Calculated properties

formula & space group & case & theory & result \\
\hline
Ag2PdCdY4 & P4/mmm, No. 123 & 1 + 1 superlattice & DFT (r2SCAN) & electronic DOS in a window of about ±0.4 eV centered on the Fermi energy 0.653 states/eV per atom \\
L12 Ni3Sn & Pm-3m, No. 221 & - & DFT (PBEsol) & electronic DOS in a window of about ±0.4 eV centered on the Fermi energy 0.850 states/eV per atom \\
Sb2S2Te & - & two-dimensional (2D) nanosheet & r2SCAN+rVV10 & electron affinity 4.82 eV \\
LiLuPdGe & F-43m & - & hybrid DFT (HSE06) & cell parameter a 6.415 Å; calculated density 9.081 g/cm³; ⟨dNN⟩ 2.778 Å; mean separation ⟨d⟩ between germanium and its 8 closest neighbors 2.778 Å \\